Formula  Case  Method  Remark  Result
clean Si0.5Ge0.5(001)-(2×1) strained to Si (−2.0%)  reaction SiH4(g) → SiH3* + H* (dissociative adsorption) at the two atoms of one dimer (bare Si and bare Si), 2.36 nm² supercell  transition-state theory on rev-vdW-DF2//r2SCAN+rVV10  r2SCAN+rVV10 missed its lab check on barriers; one random arrangement of the alloy  log10(k/s⁻¹) from the adsorbed state at 800 °C 10.1; log10(k/s⁻¹) from the adsorbed state at 1000 °C 10.5
otherwise clean Si(001)-2×1 under −1.5% in-plane strain  reaction PH2* → PH* + H* (decomposition of an adsorbed fragment; the group's H moves to a surface Si atom that is two bonds from its site, and its P atom bonds to a surface Si atom that is two bonds from its site) at the two atoms of one dimer (Si-PH2 and Si-H), 2.29 nm² supercell  transition-state theory on HSE06-D3(BJ)//r2SCAN+rVV10  r2SCAN+rVV10 missed its lab check on barriers; a bare dimer is flat rather than buckled in some state  log10 of the rate coefficient for crossing the barrier, in s⁻¹, at 400 °C 5.5; log10 of the rate coefficient for crossing the barrier, in s⁻¹, at 600 °C 7.2; log10 of the rate coefficient for crossing the barrier, in s⁻¹, at 800 °C 8.2; log10 of the rate coefficient for crossing the barrier, in s⁻¹, at 1000 °C 8.9
OH-covered a-SiO2 with 4.1 OH nm⁻²  reaction O-SiHCl2* + H2O → O-SiHCl(OH)* + HCl (co-reactant's ligand exchange; following O-H* + SiHCl3 → O-SiHCl2* + HCl; the grafted Si is bonded to one O of the surface), 1.45 nm² supercell  transition-state theory on rev-vdW-DF2//r2SCAN+rVV10  r2SCAN+rVV10 missed its lab check on barriers; one patch of a glass that a learned potential made  log10(k/s⁻¹) from the adsorbed state at 300 °C 6.0; log10(k/s⁻¹) from the adsorbed state at 400 °C 6.7